formula  symmetry  case  functional  remark  result
pristine m-ZrO2(001)  -  ordered monolayer of the thiol C10H5F17S (R-SH → RS* + H*, R = 1H,1H,2H,2H-perfluorodecyl, H* on a surface anion)  optB88-vdW on rev-vdW-DF2 geometries  this kind of calculation missed its lab check; at one density or more, includes a rearrangement of the surface  packing density with the lowest energy per molecule among 1.86, 2.48 and 3.73 1.86 molecules/nm²
diffusion of the pair of substitutional Al and a vacancy on Ti sites in bulk C54 TiSi2  -  -  r2SCAN  not checked against measurements  migration barrier Em 3.87 eV
4H-SiC  P63mc  nearest-neighbor Cl(C)–B(C) pair, 4H polytype, charge -1, spin 1/2, on the hexagonal site of C and the quasi-cubic site of C, about C1 symmetry, nucleus: C with 4 Si at 1.83 to 1.90 Å, 1.83 Å from the atom with the most spin  HSE06  -  carbon-13 contact hyperfine coupling 24.8 MHz; ¹³C anisotropic hyperfine parameter b (A∥ = a + 2b) 2.49 MHz; Voronoi atomic spin population ρ 0.034 electrons; spin-up minus spin-down s occupation in the atom's PAW sphere 0.003 electrons; p contribution to the site's PAW-sphere spin magnetisation 0.007 electrons
In-Ga-Zn oxide (amorphous, 1:3:2 metal atomic ratio)  -  O atom (bonded to 3 Ga; 3.49 Å from the defect) at interstitial H (charge +1; as a hydroxyl; nearest metals Ga at 2.3 Å, Zn at 2.4 Å, Zn at 2.4 Å, Ga at 2.7 Å and Zn at 2.7 Å)  LAK on r2SCAN geometries  such values missed their lab check; a learned potential made the glass  ¹⁷O QCC (C_Q) 5.33 MHz